Q: What does PBE give for a nanosheet of PtS2 (platinum disulphide)?
A: The EA is 4.56 eV.

Q: What does r²SCAN give for a sheet of Si3H (with F for the outermost H)?
A: The EA is 5.66 eV.